First-principles data

Calculations on aqueous [Ge(H2PO4)2(OH)2(H2O)] (trigonal bipyramidal, singlet, ligand bound by 2 phosphoryl O, protonated at phosphoryl O ×4; ligand, in any protonation state: phosphate) with B3LYP-D4/C-PCM with 12 explicit outer waters (remark: a species may have a lower form) yield an average bond distance between Ge and the phosphoryl O of the ligand of 1.865 Å, a mean Ge–OH bond distance of 1.778 Å, a Ge–water bond distance (avg.) of 1.972 Å, a nHB donated to outer-shell waters of 6 and a H-bond count with outer waters (solute as acceptor) of 6.